Simulation summary

Formula & System & Method & Remark & ¹⁷⁷Hf HFC principal value A$_{ii}$ (lowest in magnitude) [MHz] & ¹⁷⁷Hf principal hyperfine coupling constant (middle by magnitude) [MHz] & Principal component of A(¹⁷⁷Hf) with the largest absolute value [MHz] \\
\hline
monoclinic HfO$_2$ & C–Ca complex (C$_{O}$–Ca$_{Hf}$), charge -1, spin 1/2, on the O site with 3 Hf at a mean 2.08 Å, about C1 symmetry, nucleus: Hf with 6 O at 2.03 to 2.28 Å and 1 C at 2.22 Å, 2.22 Å from the atom with the most spin & HSE06 & the isotropic part lacks core polarization & -17.3 & -20.7 & -22.0 \\